Calculated properties

## tetragonal Pd-Ni-Sn compound Pd9NiSn2 (space group #123), substitutional Pb on the Sn site, 1 of 4 replaced
rev-vdW-DF2 results
remark: doubtful: it includes the strain energy of another functional's geometry
substitution energy: 0.97 eV

## orthorhombic tin germanide SnGe5 (space group #20), substitutional N on the Ge site (site 2 of 4), 1 of 20 replaced
r²SCAN results
substitution energy: 2.39 eV

## monoclinic Ga5AlP4As2 (space group #6), substitutional Sb on the P site (site 1 of 4), 1 of 8 replaced
r²SCAN results
substitution energy: 1.04 eV

## ZrSn2S6 (space group P-31m), As substituting for S, 1 in 18
rVV10 results
remark: doubtful
substitution energy: 1.77 eV

## α-titanium (space group #194), substitutional Ni atom, 1 of 36 replaced
r²SCAN+rVV10 results
substitution energy: 0.12 eV

## tetragonal Ta-Zn compound TaZn3 (space group #123), substitutional Cu on the Zn site (next to 4 Ta and 8 Zn), 1 of 24 replaced
r²SCAN results
substitution energy: -0.21 eV

## BeZn3Se4 (space group P-43m), S substituting for Se, 1 in 16
HSE06 results
substitution energy: -0.21 eV

## hexagonal rubidium molybdenum arsenide Rb2Mo3As3 (space group #187), substitutional Cs on the Rb site (site 1 of 2), 1 of 8 replaced
HSE06 results
substitution energy: -0.07 eV

## orthorhombic Co4AsSb3 (space group #25), substitutional P on the As site, 1 of 4 replaced
PET-OMAD-S (machine-learned potential) results
substitution energy: -0.35 eV

## triclinic Na2ZrGe2O7 (space group #2), substitutional S on the O site (site 4 of 7), 1 of 14 replaced
SevenNet-l3i5 (machine-learned potential) results
substitution energy: 2.48 eV

## tetragonal Pt-Cu-Al compound Pt2CuAl (space group #123), substitutional Li on the Pt site, 1 of 16 replaced
r²SCAN results
substitution energy: 0.64 eV

## trigonal Ga3Al2BAs6 (space group #156), substitutional Hg on the Al site (site 1 of 2), 1 of 6 replaced
PET-OMat-S (machine-learned potential) results
substitution energy: 1.81 eV